- Ni2Ge3O6(CO3)2 [C2/m]: HSE06 ΔEf -1.45 eV per atom
- InTi4N5 [P-3m1]: r²SCAN computed E_gap 0.00 eV
- tetragonal Tb2FeNiC2 [P42/mcm, tetragonal]: r²SCAN (remark: 4f levels left out) computed E_gap 0.05 eV
- Mg3InN3 [R3m]: HSE06 computed E_gap 1.81 eV